Calculated properties

According to r2SCAN, a (0001)-oriented surface of Cs4Pt3S5 (space group No. 148) has an ionization potential of 2.95 eV.